When a (101)-oriented Ta₄PtNi surface (P4/mcc, No. 124) (film thickness 3.9 Å) is calculated with DFT (r2SCAN), the near-Fermi-level density of states (DOS, window half-width ≈ 0.2 eV) is 1.122 states/eV per atom. When the (110) surface of CoPt5Ni4 (P4/mmm) (5.7 Å film) is calculated with hybrid DFT (HSE06), the near-Fermi-level density of states (DOS, window half-width ≈ 0.2 eV) is 0.320 states/eV per atom, the spin polarization P close to the Fermi level is -41.07 % and the largest on-site spin moment is 2.537 μ_B. When a (001)-oriented ScNb₂O₆ surface (P2₁/c, No. 14) (film thickness 8.5 Å) is calculated with DFT (PBEsol), the near-Fermi-level density of states (DOS, window half-width ≈ 0.2 eV) is 0.164 states/eV per atom. We ran DFT-LDA on a film, in (001) orientation, of nickel monosilicide (NiSi) (thickness ~11 Å, Hf replacing the outermost Ni atoms) and found that its near-Fermi-level density of states (DOS, window half-width ≈ 0.2 eV) is 0.389 states/eV per atom. We ran TM on a (11-20)-oriented LaYBi₂ surface (R-3m, No. 166) (film thickness 9.1 Å) and found that its near-Fermi-level density of states (DOS, window half-width ≈ 0.2 eV) is 0.242 states/eV per atom. When Ca3Ag2Zn (P4/mmm) is calculated with r2SCAN+SOC, the near-Fermi-level density of states (DOS, window half-width ≈ 0.2 eV) is 0.718 states/eV per atom. We ran DFT (PBEsol) on a (001)-oriented CaAg₃Ga₃ surface (P2₁/m, No. 11) (film thickness 8.9 Å) and found that its near-Fermi-level density of states (DOS, window half-width ≈ 0.2 eV) is 0.389 states/eV per atom. When a (100)-oriented AgInBi surface (Immm, No. 71) (film thickness 4.2 Å) is calculated with r2SCAN+SOC, the near-Fermi-level density of states (DOS, window half-width ≈ 0.2 eV) is 0.675 states/eV per atom. We ran hybrid DFT (HSE06) on a (100)-oriented PtNi₆Zn₂ surface (C2/m, No. 12) (film thickness 15.1 Å) and found that its near-Fermi-level density of states (DOS, window half-width ≈ 0.2 eV) is 0.239 states/eV per atom, its spin polarization P close to the Fermi level is -5.48 % and its largest on-site spin moment is 1.000 μ_B. We ran WC on a (110)-oriented Fe₃CoPt₄ surface (P4/mmm, No. 123) (film thickness 5.7 Å) and found that its near-Fermi-level density of states (DOS, window half-width ≈ 0.2 eV) is 1.134 states/eV per atom, its spin polarization P close to the Fermi level is -65.24 % and its largest on-site spin moment is 3.334 μ_B. When La₂YNi (P4mm, No. 99) is calculated with DFT (r2SCAN), the near-Fermi-level density of states (DOS, window half-width ≈ 0.2 eV) is 1.225 states/eV per atom and the average Fermi velocity is 3.290 10⁵ m/s. When the (110) surface of Ti3AlO (Cmcm) (8.7 Å film) is calculated with MS-B86bl, the near-Fermi-level density of states (DOS, window half-width ≈ 0.2 eV) is 0.896 states/eV per atom. We ran DFT (r2SCAN) on a (001)-oriented Pd₅S₂ surface (C2/c, No. 15) (film thickness 10.7 Å) and found that its near-Fermi-level density of states (DOS, window half-width ≈ 0.2 eV) is 0.410 states/eV per atom. We ran rev-vdW-DF2 on a (110)-oriented TaNb₂Al surface (P4/mmm, No. 123) (film thickness 11.9 Å) and found that its near-Fermi-level density of states (DOS, window half-width ≈ 0.2 eV) is 0.952 states/eV per atom. We ran r2SCAN+SOC on a (11-20)-oriented V₄N₂PAs surface (P-6m2, No. 187) (film thickness 6.0 Å) and found that its near-Fermi-level density of states (DOS, window half-width ≈ 0.2 eV) is 0.807 states/eV per atom. When a (0001)-oriented RhZn₂Ga surface (P6₃/mmc, No. 194) (film thickness 4.0 Å) is calculated with TM (remark: doubtful), the near-Fermi-level density of states (DOS, window half-width ≈ 0.2 eV) is 0.550 states/eV per atom. We ran DFT (r2SCAN) on a (11-20)-oriented Mg₄IrPtAl₂ surface (P-6m2, No. 187) (film thickness 6.5 Å) (remark: doubtful) and found that its near-Fermi-level density of states (DOS, window half-width ≈ 0.2 eV) is 0.497 states/eV per atom. When Th₂Ge (I4/mcm, No. 140) is calculated with hybrid DFT (HSE06), the near-Fermi-level density of states (DOS, window half-width ≈ 0.2 eV) is 0.490 states/eV per atom. We ran DFT (PBEsol) on a (110)-oriented CaYRh₂ surface (P4/mmm, No. 123) (film thickness 4.8 Å) and found that its near-Fermi-level density of states (DOS, window half-width ≈ 0.2 eV) is 0.591 states/eV per atom. We ran DFT (r2SCAN) on the (100) surface of SrPdCuAsSb (P4/nmm) (9.0 Å film) (remark: doubtful) and found that its near-Fermi-level density of states (DOS, window half-width ≈ 0.2 eV) is 0.355 states/eV per atom. When a (110)-oriented CuGeP₂ surface (I-42d, No. 122) (film thickness 7.5 Å) is calculated with BEEF-vdW, the near-Fermi-level density of states (DOS, window half-width ≈ 0.2 eV) is 0.358 states/eV per atom. We ran DFT (r2SCAN) on a (111)-oriented Ir₆Al₂B surface (Fm-3m, No. 225) (film thickness 4.5 Å) and found that its near-Fermi-level density of states (DOS, window half-width ≈ 0.2 eV) is 0.865 states/eV per atom. When a (10-10)-oriented Sc₆MoAs₂ surface (P-62m, No. 189) (film thickness 6.3 Å) is calculated with DFT (r2SCAN), the near-Fermi-level density of states (DOS, window half-width ≈ 0.2 eV) is 0.698 states/eV per atom. When a (110)-oriented W₅Ag₂ surface (C2/m, No. 12) (film thickness 8.7 Å) is calculated with hybrid DFT (HSE06), the near-Fermi-level density of states (DOS, window half-width ≈ 0.2 eV) is 0.549 states/eV per atom. When a (110)-oriented Ti₂TaMo₃ surface (P4mm, No. 99) (film thickness 8.9 Å) is calculated with BEEF-vdW, the near-Fermi-level density of states (DOS, window half-width ≈ 0.2 eV) is 1.002 states/eV per atom. When a (001)-oriented Ag₈Sn surface (I4/mmm, No. 139) (film thickness 4.1 Å) is calculated with DFT (PBEsol) (remark: doubtful), the near-Fermi-level density of states (DOS, window half-width ≈ 0.2 eV) is 0.330 states/eV per atom. When Hf₂Ni₂Ga (P4/mbm, No. 127) is calculated with DFT (r2SCAN), the near-Fermi-level density of states (DOS, window half-width ≈ 0.2 eV) is 0.595 states/eV per atom. We ran optB88-vdW on a (101)-oriented MoPt₃Cu₂ surface (P4/mmm, No. 123) (film thickness 8.0 Å) and found that its near-Fermi-level density of states (DOS, window half-width ≈ 0.2 eV) is 0.715 states/eV per atom. We ran DFT (PBEsol) on a (010)-oriented LaRuSi₂ surface (P2₁/m, No. 11) (film thickness 8.2 Å) and found that its near-Fermi-level density of states (DOS, window half-width ≈ 0.2 eV) is 0.585 states/eV per atom. We ran DFT (r2SCAN) on a (10-11)-oriented IrCo surface (P-3m1, No. 164) (film thickness 4.4 Å) and found that its near-Fermi-level density of states (DOS, window half-width ≈ 0.2 eV) is 1.072 states/eV per atom, its spin polarization P close to the Fermi level is -15.73 % and its largest on-site spin moment is 2.162 μ_B. We ran r2SCAN+SOC on a (0001)-oriented WCuAl surface (P3₁12, No. 151) (film thickness 10.6 Å) and found that its near-Fermi-level density of states (DOS, window half-width ≈ 0.2 eV) is 0.638 states/eV per atom. We ran hybrid DFT (HSE06) on a (001)-oriented Sc₂IrO₆ surface (P4₂/mnm, No. 136) (film thickness 4.7 Å) and found that its near-Fermi-level density of states (DOS, window half-width ≈ 0.2 eV) is 0.242 states/eV per atom.